Simulation summary

LAK on r2SCAN geometries run on amorphous InGaZnO4, O atom (bonded to 1 In, 1 Ga and 1 Zn; 2.93 Å from the defect) at an O vacancy (charge +2; the missing O was bonded to 1 In, 2 Ga and 1 Zn; nearest metals Ga at 2.3 Å, In at 2.4 Å, Ga at 2.5 Å, Ga at 2.8 Å and Zn at 2.9 Å) (remark: such values missed their lab check; a learned potential made the glass) finished: electric quadrupole coupling constant C_Q of the O-17 nucleus = 4.29 MHz